Simulation summary

- Sc6Fe2Tl (Immm): DFT (r2SCAN) net magnetic moment μ 0.12 μB/atom
- tetragonal iron aluminum silicide Fe₂Al₃Si (P4mm): DFT (r2SCAN) (remark: the magnetic order is undecided) net magnetic moment μ 0.17 μB/atom
- AuZr7O16 (P1): DFT (r2SCAN) (remark: the magnetic order is undecided) net magnetic moment μ 0.04 μB/atom
- monoclinic Cr1 In15 S8 Se16 (Cm): r2SCAN+rVV10 (remark: the magnetic order is undecided) net magnetic moment μ 0.07 μB/atom
- SrTiGeO5 (P21/c): hybrid DFT (HSE06) net magnetic moment μ 0.00 μB/atom
- orthorhombic Dy-Pt-Ga compound DyPtGa₂ (Cmcm): DFT (r2SCAN) (remark: 4f moments left out) net magnetic moment μ 0.00 μB/atom
- ZrSnSe4 (P-3m1): r2SCAN+rVV10 net magnetic moment μ 0.00 μB/atom
- tetragonal magnesium cadmium zinc selenide MgCd₂ZnSe₄ (I4̄): r2SCANh net magnetic moment μ 0.00 μB/atom
- trigonal barium tin tantalum oxide Ba₇SnTa₃₂O₈₈ (P312): DFT (r2SCAN) net magnetic moment μ 0.00 μB/atom
- orthorhombic La-Pd-Cu compound La₄PdCu₃ (Pmm2): DFT (r2SCAN) (remark: the magnetic order is undecided) net magnetic moment μ 0.03 μB/atom
- trigonal Bi8 Ge7 Hg1 Se20 (P3m1): r2SCAN+rVV10 net magnetic moment μ 0.00 μB/atom
- orthorhombic barium germanate: DFT (r2SCAN) net magnetic moment μ 0.00 μB/atom
- tetragonal copper magnesium indium sulfide Cu₂MgIn₂S₅ (I4̄2d): DFT (r2SCAN) net magnetic moment μ 0.00 μB/atom
- LaCuZnAs2 (P3m1): r2SCAN+rVV10 net magnetic moment μ 0.00 μB/atom
- Cs2Pb2Te3 (I213): r2SCAN+rVV10 net magnetic moment μ 0.00 μB/atom
- rhombohedral gold antimonide Au₂Sb₃ (R3̄m): r2SCAN+D4 net magnetic moment μ 0.00 μB/atom
- triclinic Cd4 O14 Te4 (P1̄): hybrid DFT (HSE06) net magnetic moment μ 0.00 μB/atom
- triclinic strontium vanadium oxide SrV₄O₁₀ (P1̄): DFT (r2SCAN) (remark: the magnetic order is undecided) net magnetic moment μ 0.13 μB/atom
- monoclinic gallium tin sulfide Ga₄SnS₇ (Pc): DFT (r2SCAN) net magnetic moment μ 0.00 μB/atom
- K4TeO4 (P-1): DFT (r2SCAN) net magnetic moment μ 0.00 μB/atom
- monoclinic strontium iron nitride Sr₈Fe₃N₈ (C2/m): DFT (r2SCAN) (remark: the magnetic order is undecided) net magnetic moment μ 0.11 μB/atom
- hexagonal Zr-Fe-Al compound Zr₂Fe₃Al (P6₃/mmc): DFT (r2SCAN) net magnetic moment μ 0.00 μB/atom
- RbCo2Al9 (P6/mmm): DFT (r2SCAN) net magnetic moment μ 0.00 μB/atom
- monoclinic scandium hafnium nitride Sc₅HfN₆ (C2/m): DFT (r2SCAN) net magnetic moment μ 0.00 μB/atom